Calculations on ordered AgBSe<sub>0.5</sub>Te<sub>1.5</sub> (space group C2) (-1.5% biaxial strain in the (001) plane) with PET-OMat-S (machine-learned potential) yield a volume of 23 Å^3/atom.

With rVV10, we obtain for PtMo2S3Se3 (space group P3m1) a volume of 20 Å^3/atom.

Calculations on NOSb (space group I2<sub>1</sub>2<sub>1</sub>2<sub>1</sub>) with r²SCAN+D3(BJ) yield a volume of 19 Å^3/atom.

Calculations on Br<sub>2</sub>ClCs<sub>3</sub> (space group Immm) with r²SCAN+D3(BJ) yield a volume of 46 Å^3/atom.